Simulation summary

Task: estimate the r²SCAN with semicore states result for an O atom (bonded to 3 Ga at 1.85 to 1.91 Å) in amorphous InGaZnO4 of low density (5.24 g/cm³) (defect-free, quenched sample 7) (remark: such values missed their lab check; a learned potential made the glass).
Answer: ¹⁷O QCC (C_Q) 6.44 MHz